Computed values

Crystal; Symmetry; System; Method; Remark; Result
monoclinic HfO₂; -; H–N complex (Hᵢ–Nᵢ), net spin 0 μB at charge 0 and 1 μB at charge -1; HSE06 hybrid DFT; "one charge is never the lowest (negative U); the host also self-traps holes; such energies were too low in their lab check"; vertical transition energy for radiative hole capture, initial charge state -1 0.93 eV
c-Si; -; Au–H complex (Au_Si–Hᵢ), net spin 1 μB at charge +1 and 2 μB at charge 0; HISS; "the spin is unsure; such values missed their lab check"; "Eem for electron capture at q = +1 (vertical, if radiative) 1.01 eV; vertical excitation energy from the defect level to the CBM, initial charge state 0 1.23 eV; vertical transition energy for radiative hole capture, initial charge state 0 0.19 eV; vertical photoionization energy for hole emission from charge state +1 0.41 eV"
α-quartz SiO₂; -; Cu interstitial, net spin 1 μB at charge 0 and 0 μB at charge -1, in a metastable form at charge -1; DD-r²SCAN; "one charge is never the lowest (negative U); such values missed their lab check"; "Eem for electron capture at q = 0 (vertical, if radiative) 1.10 eV; vertical excitation energy from the defect level to the CBM, initial charge state -1 4.41 eV; vertical transition energy for radiative hole capture, initial charge state -1 6.17 eV; vertical photoionization energy for hole emission from charge state 0 9.48 eV"
β-Si₃N₄; P6₃/m, No. 176; Cr incorporated on the Si sublattice, net spin 1 μB at charge +1 and 2 μB at charge 0; HISS; such values missed their lab check; "Eem for electron capture at q = +1 (vertical, if radiative) 5.34 eV; vertical photoionization energy for hole emission from charge state +1 1.29 eV"